DFT results

a (100)-oriented Hf1 Se3 surface in #11 (Se termination above Se and Hf) was studied in r2SCAN+rVV10, where its outer atoms move out from slab middle (Se) equals 0.15 Å.
The (001) surface of CrP3O9 in P21/c (ending in O (out of 3 O) over CrO (out of CrO3), O, O, P, P, half a plane of O, O, O (out of CrO2), 2 O (out of 3 O) and P) was studied in r2SCAN+U, where its outer atoms move out from slab middle (O) equals -0.05 Å.
Within r2SCAN meta-GGA, a (010)-oriented In6 La1 Ni3 surface in #59 (a half layer of In termination above a half layer of In, Ni, LaNiIn<sub>2</sub>, Ni, 2 In, 2 In and Ni) is found to have an outer atoms move out from slab middle (In) of -0.19 Å.
a (20-1)-oriented In2 Pt1 Sr2 surface in #12 (Sr termination above Sr and In) was studied in r2SCAN meta-GGA, where its outer atoms move out from slab middle (Sr) equals -0.21 Å.
The (10-12) surface of NiAs2O6 in P-31m (ending in O over As) was studied in r2SCAN+U, where its outer atoms move out from slab middle (O) equals 0.10 Å.
Within r2SCAN+rVV10, a (111)-oriented antifluorite K<sub>2</sub>Te surface (K termination above Te) is found to have an outer atoms move out from slab middle (K) of -0.05 Å.
Within r2SCAN+rVV10, a (310)-oriented Sc5 Te4 surface in #87 (Te termination above Sc, Te and Sc) is found to have an outer atoms move out from slab middle (Te) of 0.07 Å.
Within r2SCAN meta-GGA, a (100)-oriented Ge2 Mg1 Y2 surface in #127 (a half layer of Mg termination above Ge) is found to have an outer atoms move out from slab middle (Mg) of -0.09 Å.
a (101)-oriented Ba1 S2 Zn1 surface in #62 (Zn termination above Ba) was studied in r2SCAN+rVV10, where its outer atoms move out from slab middle (Zn) equals -0.48 Å.
Within r2SCAN meta-GGA, a (01-12)-oriented calcite-type ScBO<sub>3</sub> surface (a half layer of BO termination above O) is found to have an outer atoms move out from slab middle (B) of -0.62 Å and an outer atoms move out from slab middle (O) of -0.25 Å.
The (100) surface of BaRh2 in Fd-3m (ending in half a plane of Rh over Ba) was studied in r2SCAN meta-GGA, where its outer atoms move out from slab middle (Rh) equals -0.50 Å.
The (10-11) surface of Ba3Ho4O9 in R32 (ending in O over O and Ba) was studied in r2SCAN meta-GGA, where its outer atoms move out from slab middle (O) equals -0.35 Å.